Calculated properties

With DD-PBE0 on HSE06 geometries, we obtain for the carbon-vacancy pair (C_N–V_B) in cubic BN in F-43m, cubic (0 charge state, spin-1, near-C_3v symmetry) (remark: such values missed their lab check; not corrected for spin contamination) a ZFS parameter D (spin-spin only) of 4728 MHz and an unsigned ZFS E value (electron spin dipolar term only) of 0.00 MHz.